Simulation summary

Within DFT-r2SCAN, tetragonal RbTl2Zn2F7 (I4/mmm, tetragonal) is found to have a Zn–F nearest-neighbor distance of 1.99 angstrom, a Rb–F nearest-neighbor distance of 2.90 angstrom and a Tl–F nearest-neighbor distance of 2.90 angstrom.
monoclinic Sc3Co2Ga4 (C2/m, monoclinic) was studied in DFT-r2SCAN, where its maximum ρλ over the transport axes equals 46.5 ×10⁻¹⁶ Ω m².
Within r²SCAN+rVV10, monoclinic La6Ge2Sb3Te (C2/m, monoclinic) is found to have a centroid of the occupied Te 5s PDOS (EF = 0) of -11.26 eV, a Te 5p electron count per atom (filled states) of 4.5 and a centroid of the occupied Te 5p PDOS (EF = 0) of -3.04 eV.
Within r²SCAN+rVV10, rhombohedral YCl2 (R3m, rhombohedral) is found to have an Y–Cl nearest-neighbor distance of 2.74 angstrom.
orthorhombic Pd4AuTe (Cmmm, orthorhombic) was studied in DFT-r2SCAN, where its shear modulus G equals 20.0 GPa, its modulus of elasticity equals 57.5 GPa, its Poisson ratio (ν) equals 0.44, its ρ equals 12.5 g/cm³, its bulk modulus of elasticity equals 148 GPa and its A^U equals 17.
Within DFT-r2SCAN, tetragonal NiPdPtAu (P4mm, tetragonal) is found to have a μ_Ni of 1.12 μB, a μ_Pd of 0.26 μB and a μ_Pt of 0.32 μB.
Within DFT-r2SCAN, rhombohedral Y3Pd8Ag (R3m, rhombohedral) is found to have a volume-normalized absorption cross section of a small nanosphere in water (400–700 nm) of 16 μm²/μm³ and a volume-normalized absorption cross section of a small nanosphere in water (700–1350 nm) of 5.8 μm²/μm³.
Within DFT-r2SCAN, ZrTi2Ni2Pd2As4 (Pm) (remark: metallic, and in good metals electrons carry most of the heat) is found to have a K/G of 2.39, a longitudinal sound velocity of 5.38 km s⁻¹, a transverse speed of sound of 2.79 km s⁻¹, a Debye sound velocity vD of 3.12 km s⁻¹, a Debye characteristic temperature of 367 K and a minimum phonon thermal conductivity of 0.95 W/mK.
orthorhombic V12CrSi3 (Pmmm, orthorhombic) was studied in DFT-r2SCAN, where its net magnetization equals 0.055 T and its spin polarization ratio at the Fermi level equals -14 %.
rhombohedral HfPd4Al3 (R-3m, rhombohedral) was studied in DFT-r2SCAN, where its Hf 5d partial density of states at the Fermi level per eV per Hf atom equals 1.07, its Pd 4d partial density of states at the Fermi level per eV per Pd atom equals 0.23 and its Al 3p partial density of states at the Fermi level per eV per Al atom equals 0.34.
Within DFT-r2SCAN, orthorhombic WMo3 (Cmcm, orthorhombic) is found to have a stiffness matrix element C11 of 511 GPa, a stiffness matrix element C12 of 173 GPa, a stiffness matrix element C13 of 172 GPa, a stiffness matrix element C22 of 460 GPa, a stiffness matrix element C23 of 223 GPa and a stiffness matrix element C33 of 457 GPa.
hexagonal Zr3CuAl3Ge2 (P-62m, hexagonal) was studied in DFT-r2SCAN, where its average Bader volume per Zr atom equals 15.4 Å^3, its average Bader volume per Cu atom equals 22.1 Å^3, its average Bader volume per Al atom equals 11.0 Å^3 and its average Bader volume per Ge atom equals 26.0 Å^3.
Within r²SCAN+rVV10, orthorhombic La4SnTe2S (Imma, orthorhombic) is found to have a R(450 nm) of 28 %, a R(550 nm) of 32 %, a R(633 nm) of 32 % and a R(650 nm) of 32 %.
monoclinic LaCoF7 (P21/c, monoclinic) was studied in r²SCAN+U, where its ΔHf equals -2.96 eV/atom.
Au8GaSi2 (C2/m) was studied in DFT-r2SCAN, where its unscreened plasma energy of the conduction electrons equals 4.75 eV, its lowest principal unscreened plasma frequency equals 4.10 eV, its −Re(ε)/Im(ε) at a wavelength of 633 nm equals 1.0, its opaque-surface solar absorptance α_sol equals 27 %, its luminous transmittance T_lum for a 10 nm thin film equals 23 % and its hyperbolic window width equals 0.00 eV.
orthorhombic C2O2N2Br2 (P212121, orthorhombic) was studied in r²SCAN+rVV10, where its C 2p electron count per atom (filled states) equals 2.4, its band center ε_2p − E_VBM of occupied C states equals -5.84 eV, its O 2p electron count per atom (filled states) equals 4.2, its band center ε_2p − E_VBM of occupied O states equals -4.66 eV, its N 2p electron count per atom (filled states) equals 2.8 and its band center ε_2p − E_VBM of occupied N states equals -5.66 eV.
Within r²SCAN+rVV10, tetragonal Rb2GeI2Cl2 (I4/mmm, tetragonal) is found to have a Rb 4p electron count per atom (filled states) of 6.0, a band center ε_4p − E_VBM of occupied Rb states of -10.68 eV, a Ge 4s electron count per atom (filled states) of 1.9, a band center ε_4s − E_VBM of occupied Ge states of -6.74 eV, a Ge 4p electron count per atom (filled states) of 1.7 and an I 5p electron count per atom (filled states) of 5.5.
HfPd4Al5 (P4/mmm) was studied in DFT-r2SCAN, where its unscreened plasma energy of the conduction electrons equals 5.54 eV, its lowest principal unscreened plasma frequency equals 4.96 eV, its lowest plasmon frequency equals 17.99 eV, its −Re(ε)/Im(ε) at a wavelength of 633 nm equals 0.49, its opaque-surface solar absorptance α_sol equals 35 % and its luminous transmittance T_lum for a 10 nm thin film equals 38 %.
monoclinic RbNp2SbS8 (Cm, monoclinic) was studied in r²SCAN+rVV10, where its depth of the other spin channel's band edge below the valence band maximum equals 0.91 eV and its width of the fully spin-polarized energy window above the CBM equals 1.00 eV.
LaNi2Al2 (P4/nmm) was studied in DFT-r2SCAN, where its ΔHf equals -0.52 eV/atom.
Within r²SCAN+rVV10, Tl4HgI6 (P4/mnc) is found to have a calculated smallest direct gap including spin–orbit coupling (SOC) of 1.22 eV.
monoclinic C16H18Br2N2Zn (P21/m, monoclinic) was studied in r²SCAN+rVV10, where its Bader partial charge averaged over N sites equals -1.36 e, its Bader partial charge averaged over H sites equals 0.05 e, its Bader partial charge averaged over Zn sites equals 1.09 e, its Bader partial charge averaged over C sites equals 0.13 e and its Bader partial charge averaged over Br sites equals -0.62 e.
tetragonal La2Rh2Ag (P4/mbm, tetragonal) was studied in DFT-r2SCAN, where its V/N equals 22.6 Å3/atom.
monoclinic C12H12Cl2N2Zn (P21/m, monoclinic) was studied in DFT-HSE06, where its calculated smallest valence-to-conduction band separation at the same k-point equals 3.75 eV and its calculated Eg^SOC equals 3.75 eV.
Within DFT-r2SCAN, Ba2PtZn3Sn4 (P-4m2) is found to have a Sn 5s electron count per atom (filled states) of 1.7, a centroid of the occupied Sn 5s PDOS (EF = 0) of -7.33 eV, a Sn 5p electron count per atom (filled states) of 3.5 and a centroid of the occupied Sn 5p PDOS (EF = 0) of -2.63 eV.
monoclinic C13H12O3 (P21, monoclinic) was studied in r²SCAN+rVV10, where its bulk modulus B equals 12 GPa.
Within r²SCAN+rVV10, trigonal TlLaSnCl6 (P-31c, trigonal) is found to have a ΔHf of -1.86 eV/atom.
tetragonal La2Pt4Al3Si (P-4m2, tetragonal) was studied in DFT-r2SCAN, where its volume-normalized absorption cross section of a small nanosphere in water (400–700 nm) equals 23 μm²/μm³ and its volume-normalized absorption cross section of a small nanosphere in water (700–1350 nm) equals 5.7 μm²/μm³.
tetragonal WOCl4 (I4, tetragonal) was studied in r²SCAN+rVV10, where its stiffness matrix element C11 equals 18.4 GPa, its stiffness matrix element C12 equals 9.9 GPa, its stiffness matrix element C13 equals 8.2 GPa, its stiffness matrix element C33 equals 76.0 GPa, its stiffness matrix element C44 equals 11.1 GPa and its stiffness matrix element C66 equals 14.4 GPa.
tetragonal BaMg4Si3 (P4/mmm, tetragonal) was studied in DFT-r2SCAN, where its opaque-surface solar absorptance α_sol equals 55 %, its luminous transmittance T_lum for a 10 nm thin film equals 19 %, its hyperbolic window width equals 0.00 eV and its average interband dielectric loss factor ε″ over the 800–2500 nm band equals 4.1.
ZrNbZn4 (F-43m) was studied in DFT-r2SCAN, where its unscreened plasma energy of the conduction electrons equals 2.51 eV, its lowest plasmon frequency equals 15.08 eV, its opaque-surface solar absorptance α_sol equals 44 %, its luminous transmittance T_lum for a 10 nm thin film equals 24 % and its average interband dielectric loss factor ε″ over the 800–2500 nm band equals 41.
orthorhombic Cs2RbPuO5 (Immm, orthorhombic) was studied in DFT-HSE06, where its calculated electronic band gap equals 3.11 eV.